Simulation summary

When Br6RbTlZr (P-31c) is calculated with r²SCAN+rVV10, the quadrupole coupling size (Br) is 95.2 MHz and the highest NQR line (Br) is 50.0 MHz. When AlGa8Mg2 (P4/mmm) is calculated with r2SCAN, the quadrupole coupling size (Al) is 0.351 MHz and the highest NQR line (Al) is 0.105 MHz. We ran r2SCAN on Cu4InLa2Sn3 (P-4m2) and found that its quadrupole coupling size (In) is 242 MHz and its highest NQR line (In) is 40.4 MHz. We ran r²SCAN+U on Sr2CuWO6 (I4/mmm) and found that its quadrupole coupling size (Cu) is 116 MHz, its highest NQR line (Cu) is 58.1 MHz, its field gradient Vzz (W) is -8.49 ×10²¹ V/m² and its field gradient's asymmetry (W) is 0.04. We ran r2SCAN on Ti2Rh3In2 (R-3m) and found that its quadrupole coupling size (In) is 131 MHz and its highest NQR line (In) is 21.8 MHz. When BiGaO8V2 (P-3m1) is calculated with r2SCAN, the quadrupole coupling size (Ga) is 8.94 MHz, the highest NQR line (Ga) is 4.47 MHz, the field gradient Vzz (V) is 1.70 ×10²¹ V/m², the field gradient's asymmetry (V) is 0.00, the quadrupole coupling size (V) is 2.14 MHz and the highest NQR line (V) is 0.458 MHz. We ran r²SCAN+U on Ba2CeCo2O6 (C2/m) and found that its quadrupole coupling size (Co) is 37.3 MHz and its highest NQR line (Co) is 7.99 MHz. We ran r2SCAN on TiVZn (P21/m) and found that its quadrupole coupling size (V) is 2.52 MHz, its highest NQR line (V) is 0.540 MHz, its field gradient Vzz (Zn) is 3.93 ×10²¹ V/m², its field gradient's asymmetry (Zn) is 0.36, its quadrupole coupling size (Zn) is 11.6 MHz and its highest NQR line (Zn) is 3.40 MHz.